DFT results

- Ti atom inserted into amorphous HfAl2O5, charge +3, Fermi level at the gap centre, ⟨lowest-energy site⟩ averaged over the simulation cells: DD-PBE0 on r²SCAN geometries (remark: not checked against measurements; a learned potential made the glass; the glass settled further in some cells) solution energy with a gas-phase Ti atom as reference -8.15 eV
- Rh atom inserted into amorphous TiSi2O6, charge +1, Fermi level at the gap centre, ⟨lowest-energy site⟩ averaged over the simulation cells: PBEsol on r²SCAN geometries (remark: not checked against measurements; a learned potential made the glass; the glass settled further in some cells; this method may prefer other sites) incorporation energy with respect to bulk Rh 2.50 eV, solution energy with a gas-phase Rh atom as reference -4.17 eV
- Si2Zr [Cmcm, #63], Ir-on-Zr substitution: RPBE on r²SCAN geometries (remark: not checked against measurements) Ir impurity formation energy, referenced to bulk Ir and bulk Zr 2.32 eV
- Co atom inserted into amorphous Zn2SiO4, charge +1, Fermi level at the gap centre, ⟨lowest-energy site⟩ averaged over the simulation cells: DD-PBE0 on r²SCAN geometries (remark: not checked against measurements; a learned potential made the glass; charge or spin leaves the guest in some cells; an electronic state is unsure) solution energy with a gas-phase Co atom as reference -3.80 eV